Calculated properties

According to r²SCAN, a sheet of TiSTe (+3% uniaxial strain along a shortest lattice vector, other dimensions held) (remark: doubtful) has a density of states within about 0.2 eV of the Fermi level of 0.224 states/eV per atom.
According to GGA-PBE, Ni3Ag3Al2 in Pmm2 (-1% biaxial strain in the (001) plane) has a density of states within about 0.2 eV of the Fermi level of 0.538 states/eV per atom, an energy relative to the unstrained cell of 1.557 meV/atom and a mean in-plane stress, positive in tension of -1.764 GPa.
At the MS2 level, Au1 Ga2 Pd1 in Fm-3m shows a density of states within about 0.2 eV of the Fermi level of 0.289 states/eV per atom and a mean Fermi velocity of 9.536 10⁵ m/s.
At the PBE+D3 level, In3 Lu1 in Pm-3m ((001) biaxial strain, ε = -2.4%) shows a density of states within about 0.2 eV of the Fermi level of 0.417 states/eV per atom, an energy relative to the unstrained cell of 8.814 meV/atom and a mean in-plane stress, positive in tension of -2.865 GPa.
At the PBEsol+SOC level, hcp niobium metal in P6_3/mmc shows a density of states within about 0.2 eV of the Fermi level of 1.366 states/eV per atom.
According to r²SCAN, Nb1 Pt1 Ru5 Ta1 in Pmm2 has a density of states within about 0.2 eV of the Fermi level of 0.910 states/eV per atom.
According to LAK, MnFePtNi5 in Pmmm has a density of states within about 0.2 eV of the Fermi level of 0.355 states/eV per atom, a spin polarisation near the Fermi level of -19.66 % and a largest spin moment on one atom of 3.790 μB.
According to GGA-PBEsol, FeB-type hafnium monosilicide in Pnma ((001) biaxial strain, ε = -3%) has a density of states within about 0.2 eV of the Fermi level of 0.252 states/eV per atom.
According to LDA, Al1 Cu1 Pt2 in P4/mmm (uniaxial [110] strain of +3%) has a density of states within about 0.2 eV of the Fermi level of 0.172 states/eV per atom, a mean Fermi velocity of 6.447 10⁵ m/s, an energy relative to the unstrained cell of 8.388 meV/atom and a uniaxial stress, positive in tension of 6.586 GPa.
According to GGA-PBE, westerveldite (iron monoarsenide) (remark: doubtful) has a density of states within about 0.2 eV of the Fermi level of 0.288 states/eV per atom.
According to PBE+D3, As2 Ga2 Zn1 in Cmmm (remark: doubtful: the k-mesh, or the interpolation on it, may be too coarse) has a density of states within about 0.2 eV of the Fermi level of 0.386 states/eV per atom.
At the PBE+D2 level, corundum-type vanadium trioxide in R-3c (remark: doubtful) shows a density of states within about 0.2 eV of the Fermi level of 0.352 states/eV per atom and a spin polarisation near the Fermi level of 40.16 %.
According to WC, Lu1 Pt1 Sn2 in P4/mmm has a density of states within about 0.2 eV of the Fermi level of 0.466 states/eV per atom and a mean Fermi velocity of 6.951 10⁵ m/s.
At the GGA-PBEsol level, Co1 Fe2 Mn1 in C2/m (+1.12% [100]/[010] shear strain) (remark: doubtful) shows a density of states within about 0.2 eV of the Fermi level of 1.575 states/eV per atom, a mean Fermi velocity of 2.476 10⁵ m/s, a spin polarisation near the Fermi level of 1.45 %, a largest spin moment on one atom of 1.248 μB, an energy relative to the unstrained cell of 0.433 meV/atom and a shear stress of 1.198 GPa.
At the LAK level, Fe1 La1 O6 Sr1 Ti1 in F-43m shows a density of states within about 0.2 eV of the Fermi level of 0.544 states/eV per atom, a spin polarisation near the Fermi level of -36.20 % and a largest spin moment on one atom of 2.257 μB.
According to SCAN, C2 Ge3 Pb2 Si3 in R3m has a density of states within about 0.2 eV of the Fermi level of 0.196 states/eV per atom.